crystal & space group & theory & remark & result & lab value \\
\hline
La2MnFeO6 & P21/c & r²SCAN+U & - & largest atomic moment 3.91 μB; magnetisation 0.00 T; lead of parallel spins over the best other order -84 meV per magnetic atom & - \\
K$_{2}$SnGeF$_{6}$ & Pm, #6 & G0W0 with the Bethe-Salpeter equation (from r²SCAN) & - & calculated optical gap by G0W0 and the Bethe-Salpeter equation 5.32 eV; energy of the lowest direct exciton by G0W0 and the Bethe-Salpeter equation 5.40 eV; calculated binding energy of the exciton that the optical gap counts 1.43 eV & - \\
CsMnFeN$_{2}$ & Cmme, #67 & DFT (r2SCAN) & - & largest atomic moment 3.22 μB; magnetisation 0.00 T; lead of parallel spins over the best other order -572 meV per magnetic atom & - \\
Mg$_{5}$CdSn$_{3}$ & P3m1, #156 & DFT (r2SCAN) & - & formation energy -0.20 eV per atom & - \\
K$_{2}$CoPdF$_{6}$ & P4/mmm, #123 & r²SCAN linear response, mean field & - & mean-field Néel temperature by linear response 863 K & - \\
ZnNiGa$_{2}$S$_{4}$ & I$\bar{4}$, #82 & hybrid DFT (HSE06) & - & calculated band gap 0.86 eV & - \\
Gd$_{2}$IrPt$_{3}$ & R$\bar{3}$m, #166 & DFT (r2SCAN) & - & shear modulus 78 GPa; Young's modulus 204 GPa & - \\
ferrous telluride & I$\bar{4}$m2, #119 & r²SCAN+rVV10 & - & density 5.52 g/cm³; energy above competing phases 197 meV/atom; cohesive energy 3.62 eV/atom & FeTe (P4/nmm): density = 6.8 g/cm³, cohesive energy = 3.37 eV per atom (heats of formation) \\
LaNiO3 & R-3c & r²SCAN+U & - & largest atomic moment 1.24 μB; size of the spin polarisation at Fermi level 100 % & - \\
beta-antimony dioxide & C2/c, #15 & AFQMC on cohesion (with the RPA's size correction) & - & cohesive energy by AFQMC 4.25 eV per atom; share of the cohesive energy that comes from correlation 57 % & SbO2 (phase not stated): cohesive energy = 4.1853 eV per atom (0 K) \\
ZrNbAl4 & F-43m & DFT (r2SCAN) & - & magnetic moment 0.00 μB per atom & - \\
boron fluoride oxide & Pmn2$_{1}$, #31 & r²SCAN+D4 & without LO-TO splitting & highest zone-center phonon 1367 cm⁻¹ & - \\
ScTiGe & I4/mmm & DFT (PBE) & - & volume 18.6 Å³ per atom & - \\
yttrium sesquibromide & C2/m, #12 & r²SCAN+rVV10 & - & magnetic moment 0.00 μB per atom & - \\
LiGaSi$_{2}$N$_{4}$ & P2$_{1}$, #4 & hybrid DFT (HSE06) & - & magnetic moment 0.00 μB per atom & - \\
Na2NbAsO6 & Imma & DFT (r2SCAN) & - & formation energy -2.09 eV per atom & - \\
CrVN$_{2}$ & Pmm2, #25 & r²SCAN+rVV10 & - & volume 8.8 Å³ per atom & - \\
Ba$_{2}$PbTiO$_{6}$ & Amm2, #38 & r²SCANh & - & calculated least direct gap 2.39 eV; density 7.20 g/cm³; energy above competing phases 15 meV/atom & - \\
LaRhP & P63/mmc & DFT (r2SCAN) & - & density 7.31 g/cm³; energy above competing phases 20 meV/atom; cohesive energy 5.63 eV/atom; states at Fermi level 0.77 per eV per atom & - \\
Na3GdCl6 & R-3 & DFT (r2SCAN) & - & density 2.71 g/cm³; energy above competing phases 12 meV/atom; cohesive energy 3.80 eV/atom & - \\
PbSiO3 & R-3 & DFT (r2SCAN) & - & calculated band gap 4.07 eV & - \\
YRuGa$_{3}$ & Pm$\bar{3}$m, #221 & DFT (r2SCAN) & - & volume 17.4 Å³ per atom & - \\
AsBrCl$_{4}$ & P$\bar{4}$3m, #215 & r²SCAN+D4 & - & calculated least direct gap 1.60 eV & - \\
BiAuOS & Cmme, #67 & r²SCAN+rVV10 & - & density 10.40 g/cm³; energy above competing phases 33 meV/atom; cohesive energy 3.79 eV/atom; states at Fermi level 0.02 per eV per atom & - \\
NaBiO$_{2}$ & C2/c, #15 & DD-r²SCANH with spin-orbit coupling & - & calculated band gap 2.71 eV & - \\
Gd$_{2}$FeB$_{6}$ & Pmma, #51 & DFT (PBE) & - & shear modulus 144.3 GPa; Young's modulus 342 GPa & - \\
CaCdC & F-43m & DFT (r2SCAN) & - & formation energy 1.14 eV per atom & - \\
CsLiPtSe$_{3}$ & P6$_{3}$/mmc, #194 & hybrid DFT (HSE06) & - & calculated band gap 1.03 eV & - \\
Na5Lu3Fe2O10 & C2/m & r²SCAN+U & the magnetic order is undecided & magnetic moment 0.50 μB per atom & - \\
Cu$_{2}$HfO$_{4}$ & I4$_{1}$/a, #88 & DFT (r2SCAN) & - & magnetic moment 0.00 μB per atom & - \\
Eu$_{3}$SbBr$_{3}$ & Pm$\bar{3}$m, #221 & DFT (r2SCAN) & - & shear modulus 19.6 GPa; Young's modulus 48 GPa & - \\
Cu$_{6}$Zn$_{3}$As$_{4}$S$_{12}$ & R3, #146 & hybrid DFT (HSE06) & - & calculated least direct gap 1.79 eV & - \\